Simulation summary

[HSE06 hybrid DFT] Sc3PdAl3Si2 in P-62m, no. 189, (10-10) slab, slab thickness = 5.7 Å: work function Φ = 3.58 eV
[DFT-LDA] Mg2Y6C in C2/m, no. 12, (001) slab, slab thickness = 22.7 Å: work function Φ = 3.74 eV
[BEEF-vdW] Hf3Ru2Pd in P4/mmm, no. 123, (101) slab, slab thickness = 12.1 Å: work function Φ = 3.91 eV
[DFT (PBEsol)] Ir5InAl4 in P4/mmm, no. 123, (110) slab, slab thickness = 8.4 Å: work function Φ = 5.04 eV
[HSE06 hybrid DFT] Y4Au3Zn in P4/mmm, no. 123, (110) slab, slab thickness = 5.0 Å: work function Φ = 3.42 eV
[HSE06 hybrid DFT] SrIrRh2Ga4 in R-3m, no. 166, (10-10) slab, slab thickness = 6.1 Å: work function Φ = 3.83 eV
[HISS] AgCuAl4 in P3m1, no. 156, (11-20) slab, slab thickness = 8.5 Å: work function Φ = 3.99 eV
[rVV10] Mg3La4Sc, film with its surfaces parallel to the (110) planes, ca. 11 Å thick, outermost lanthanum exchanged for yttrium: work function Φ = 3.45 eV
[r2SCAN meta-GGA] HfTaNb2S8, Te substituting for S (next to 2 Nb and 1 Ta) in a sheet, 1 in 24 (remark: doubtful): work function Φ = 5.48 eV
[rMS-RPBEl] Mg2ZrRh in P4mm, no. 99, (110) slab, slab thickness = 6.9 Å: work function Φ = 3.67 eV
[r2SCAN meta-GGA] InGaAsSb in P4mm, no. 99, (110) slab, slab thickness = 10.8 Å: work function Φ = 4.33 eV
[DFT (PBEsol)] Mg4RhAu2Ag in R-3m, no. 166, (11-20) slab, slab thickness = 11.3 Å: work function Φ = 4.17 eV